Calculated properties

amorphous InGaZnO4 of low density (5.53 g/cm³), Zn atom (bonded to 4 O; 3.77 Å from the defect) at interstitial H (charge -1; as H on metal; nearest metals Ga at 1.6 Å, Zn at 2.0 Å, Ga at 2.6 Å, Zn at 3.1 Å and In at 3.2 Å) / r2SCAN (remark: not checked against measurements; a learned potential made the glass; usually not the lowest form at this charge; without the cell's charged background, about 0.2 eV higher per unit of positive charge; with the core hole its sign may differ) / initial-state Zn 1s binding-energy shift (relative to its element's mean in the defect-free film): -0.49 eV / initial-state Zn 1s binding-energy shift (relative to the same atom without the defect): -0.32 eV
amorphous In-Ga-Zn-O (In:Ga:Zn = 1:1:4), Zn atom (bonded to 4 O; 3.60 Å from the defect) at an O vacancy (charge 0; the missing O was bonded to 2 Ga and 1 Zn; nearest metals Ga at 1.4 Å, Ga at 1.6 Å, Zn at 1.7 Å, Ga at 3.1 Å and Ga at 3.5 Å) / r2SCAN (remark: not checked against measurements; a learned potential made the glass; with the core hole its sign may differ) / initial-state Zn 1s binding-energy shift (relative to its element's mean in the defect-free film): -0.05 eV / initial-state Zn 1s binding-energy shift (relative to the same atom without the defect): 0.02 eV